Computed values

* LiMnPO4 [Pnma], element: Li: DFT-r2SCAN calculated band gap with all the Li removed 1.25 eV